Q: What does r²SCAN give for Ga7N3Sb2As2 [P1]?
A: The energy of mixing from Ga7N3As4 and Ga7N3Sb4 in the R3 structure is 19.42 meV/atom.